Simulation summary

crystal  case  functional  remark  result
bare tungsten(110)  reaction HfCp(NMe2)3 → Hf(NMe2)3* + C5H5* (HfCp(NMe2)3 = (cyclopentadienyl)tris(dimethylamido)hafnium), 1.13 nm² cell, gas at 10 Pa  transition-state theory on r²SCAN+rVV10  this method missed its lab check on sticking probabilities; a higher saddle may lie on the way; crowded by its periodic images; the adsorbed molecule has a nearly broken bond; the saddle may be that of another motion; with estimated vibrations  log₁₀ of the Arrhenius prefactor for the surface reaction starting from the adsorbed state, in s⁻¹, at 250 °C 10.8; log10 of the rate constant from the adsorbed state in s⁻¹ at 250 °C -3.1
amorphous Si2N2O with 1.7 NH2, 3.4 OH and 3.4 NH per nm²  reaction N-H* + Si3H8 → N-SiH2(SiH3)* + SiH4, 1.18 nm² cell, gas at 10 Pa  transition-state theory on r²SCAN+rVV10  this method missed its lab check on sticking probabilities; its edge-sharing tetrahedra may be unusually reactive; one patch of a glass that a learned potential made; the slab has a lower form; with estimated vibrations  log₁₀ of the Arrhenius prefactor for the surface reaction starting from the adsorbed state, in s⁻¹, at 250 °C 11.9; log10 of the rate constant from the adsorbed state in s⁻¹ at 250 °C -4.3
bare Ru(0001)  reaction [S]* + HfCl4 → Cl* + [S]HfCl3* at a full inhibitor layer of benzenethiol (bound by PhSH → C6H5* + S* + ½ H2; 1.9 per nm²), 1.57 nm² cell, gas at 10 Pa  transition-state theory on r²SCAN+rVV10  not checked against measurements; an unconfirmed saddle; with estimated vibrations  log₁₀ of the Arrhenius prefactor for the surface reaction starting from the adsorbed state, in s⁻¹, at 250 °C 13.1; log10 of the rate constant from the adsorbed state in s⁻¹ at 250 °C 7.4
amorphous TiO$_2$ surface bearing 4.1 OH groups per nm²  reaction [C2H3O2]* + TiCl4 → Cl* + [C2H3O2]TiCl3* at a full inhibitor layer of acetic acid (bound by AcOH + OH* → C2H3O2* + H2O; 4.1 per nm²), 1.46 nm² cell, gas at 10 Pa  transition-state theory on r²SCAN+rVV10  not checked against measurements; from a constrained structure, not a true saddle; one patch of a glass that a learned potential made; the top lies beyond the product, and no barrier on the way was located; with estimated vibrations  log₁₀ of the Arrhenius prefactor for the surface reaction starting from the adsorbed state, in s⁻¹, at 250 °C 13.1
amorphous HfO$_2$ surface bearing 6.7 OH groups per nm²  reaction [C2H3O2]* + HfCp2Me2 → Me* + [C2H3O2]Hf(C5H5)2Me* (HfCp2Me2 = bis(cyclopentadienyl)dimethylhafnium) at a full inhibitor layer of acetic acid (bound by AcOH + OH* → C2H3O2* + H2O; 6.7 per nm²), less one molecule per cell,, 1.19 nm² cell, gas at 10 Pa  transition-state theory on r²SCAN+rVV10  not checked against measurements; an unconfirmed saddle; one patch of a glass that a learned potential made; with estimated vibrations  log₁₀ of the Arrhenius prefactor for the surface reaction starting from the adsorbed state, in s⁻¹, at 250 °C 11.6; log10 of the rate constant from the adsorbed state in s⁻¹ at 250 °C -3.6
hydroxylated monoclinic ZrO2(-111), with 4.5 bridging OH per nm²  reaction O-H* + Ru(tmm)(CO)3 → O-Ru(CO)3(tmm·H)* (Ru(tmm)(CO)3 = tricarbonyl(trimethylenemethane)ruthenium) at a full inhibitor layer of acetic acid (bound by AcOH + OH* → C2H3O2* + H2O; 4.5 per nm²), less one molecule per cell,, 1.33 nm² cell, gas at 10 Pa  transition-state theory on r²SCAN+rVV10  not checked against measurements; with estimated vibrations  log₁₀ of the Arrhenius prefactor for the surface reaction starting from the adsorbed state, in s⁻¹, at 250 °C 13.2; log10 of the rate constant from the adsorbed state in s⁻¹ at 250 °C -5.5
amorphous Si$_3$N$_4$ with 4.3 NH$_2$ and 4.3 NH per 100 Å² of surface  reaction N-H* + AlH3(NMe3) → N-AlH2(NMe3)* + H2 (AlH3(NMe3) = trihydrido(trimethylamine)aluminium), 1.16 nm² cell, gas at 10 Pa  transition-state theory on r²SCAN+rVV10  this method missed its lab check on sticking probabilities; its edge-sharing tetrahedra may be unusually reactive; one patch of a glass that a learned potential made; the slab has a lower form; with estimated vibrations  log₁₀ of the Arrhenius prefactor for the surface reaction starting from the adsorbed state, in s⁻¹, at 250 °C 13.8; log10 of the rate constant from the adsorbed state in s⁻¹ at 250 °C 3.2
bare Mo(110)  reaction Ru(EtCp)2 → Ru(EtCp)* + EtCp* (Ru(EtCp)2 = bis(ethylcyclopentadienyl)ruthenium) at a full inhibitor layer of 3-hexyne (bound by hexyne → C6H9* + ½ H2; 3.3 per nm²), 1.54 nm² cell, gas at 10 Pa  transition-state theory on r²SCAN+rVV10  not checked against measurements; from a constrained structure, not a true saddle; the inhibitors move aside, over an unknown barrier; with estimated vibrations  log₁₀ of the Arrhenius prefactor for the surface reaction starting from the adsorbed state, in s⁻¹, at 250 °C 12.9; log10 of the rate constant from the adsorbed state in s⁻¹ at 250 °C -45.3
amorphous SiO$_2$ surface bearing 4.1 OH groups per nm²  reaction [C2H3O2]* + Hf(NO3)4 → NO3* + [C2H3O2]Hf(NO3)3 at a full inhibitor layer of acetic acid (bound by AcOH + OH* → C2H3O2* + H2O; 3.4 per nm²), less one molecule per cell,, 1.45 nm² cell, gas at 10 Pa  transition-state theory on r²SCAN+rVV10  not checked against measurements; one patch of a glass that a learned potential made; the slab has a lower form; with estimated vibrations  log₁₀ of the Arrhenius prefactor for the surface reaction starting from the adsorbed state, in s⁻¹, at 250 °C 13.1; log10 of the rate constant from the adsorbed state in s⁻¹ at 250 °C -6.8
clean (100)-oriented TiN surface  reaction IiPr → C9H15N2* + H* (by C-H scission, with the H going to the surface's N; IiPr = 1,3-diisopropylimidazol-2-ylidene), 1.16 nm² cell, gas at 10 Pa  transition-state theory on r²SCAN+rVV10  this method missed its lab check on sticking probabilities; crowded by its periodic images; with estimated vibrations  log₁₀ of the Arrhenius prefactor for the surface reaction starting from the adsorbed state, in s⁻¹, at 250 °C 12.2; log10 of the rate constant from the adsorbed state in s⁻¹ at 250 °C 3.1
amorphous Ta2O5 with 4.7 OH per nm²  reaction [C5H7O2]* + HfCl4 → Cl* + [C5H7O2]HfCl3* at a full inhibitor layer of acetylacetone (enol) (bound by Hacac + OH* → C5H7O2* + H2O; 3.1 per nm²), less one molecule per cell,, 1.27 nm² cell, gas at 10 Pa  transition-state theory on r²SCAN+rVV10  not checked against measurements; a higher saddle may lie on the way; from a constrained structure, not a true saddle; one patch of a glass that a learned potential made; the slab has a lower form; with estimated vibrations  log₁₀ of the Arrhenius prefactor for the surface reaction starting from the adsorbed state, in s⁻¹, at 250 °C 13.1; log10 of the rate constant from the adsorbed state in s⁻¹ at 250 °C -3.0
amorphous Al$_2$O$_3$ surface bearing 7.2 OH groups per nm²  reaction MoCp2H2 → MoH(C5H5)2* + H* (MoCp2H2 = bis(cyclopentadienyl)dihydridomolybdenum), 1.11 nm² cell, gas at 10 Pa  transition-state theory on r²SCAN+rVV10  this method missed its lab check on sticking probabilities; one patch of a glass that a learned potential made; the slab has a lower form; with estimated vibrations  log₁₀ of the Arrhenius prefactor for the surface reaction starting from the adsorbed state, in s⁻¹, at 250 °C 12.6; log10 of the rate constant from the adsorbed state in s⁻¹ at 250 °C -6.3
bare copper(111)  reaction HfCp(NMe2)3 → Hf(C5H5)(NMe2)2* + NMe2* (HfCp(NMe2)3 = (cyclopentadienyl)tris(dimethylamido)hafnium) at a full inhibitor layer of benzenethiol (bound by PhSH → C6H5S* + ½ H2; 5.4 per nm²), less one molecule per cell,, 1.48 nm² cell, gas at 10 Pa  transition-state theory on r²SCAN+rVV10  not checked against measurements; a surface atom is drawn up, over an unknown barrier; from a constrained structure, not a true saddle; the inhibitors move aside, over an unknown barrier; with estimated vibrations  log₁₀ of the Arrhenius prefactor for the surface reaction starting from the adsorbed state, in s⁻¹, at 250 °C 9.8; log10 of the rate constant from the adsorbed state in s⁻¹ at 250 °C -27.8
native oxide of tungsten, modeled as amorphous WO$_3$ with 4.1 OH per nm²  reaction Hf(OtBu)4 → Hf(OtBu)3* + OtBu* (Hf(OtBu)4 = tetrakis(tert-butoxo)hafnium), 1.46 nm² cell, gas at 10 Pa  transition-state theory on r²SCAN+rVV10  this method missed its lab check on sticking probabilities; a higher saddle may lie on the way; one patch of a glass that a learned potential made; with estimated vibrations  log₁₀ of the Arrhenius prefactor for the surface reaction starting from the adsorbed state, in s⁻¹, at 250 °C 11.5; log10 of the rate constant from the adsorbed state in s⁻¹ at 250 °C 10.6
OH-covered wurtzite CoO(0001) (5.7 bridging OH/nm²) as a model for the native oxide on Co  reaction HfCl4 → HfCl3* + Cl* at a full inhibitor layer of acetic acid (bound by AcOH + OH* → C2H3O2* + H2O; 5.7 per nm²), less one molecule per cell,, 1.40 nm² cell, gas at 10 Pa  transition-state theory on r²SCAN+rVV10  not checked against measurements; from a constrained structure, not a true saddle; with estimated vibrations  log₁₀ of the Arrhenius prefactor for the surface reaction starting from the adsorbed state, in s⁻¹, at 250 °C 13.1; log10 of the rate constant from the adsorbed state in s⁻¹ at 250 °C 10.0
AlN(0001) surface terminated by NH$_2$ on three quarters of the top Al and by NH$_3$ on the remaining quarter  reaction N-H* + HfCp(NMe2)3 → N-Hf(NMe2)3* + CpH (HfCp(NMe2)3 = (cyclopentadienyl)tris(dimethylamido)hafnium), 1.00 nm² cell, gas at 10 Pa  transition-state theory on r²SCAN+rVV10  this method missed its lab check on sticking probabilities; a lower path may exist; the polar slab has an unscreened field; with estimated vibrations  log₁₀ of the Arrhenius prefactor for the surface reaction starting from the adsorbed state, in s⁻¹, at 250 °C 11.0; log10 of the rate constant from the adsorbed state in s⁻¹ at 250 °C -19.3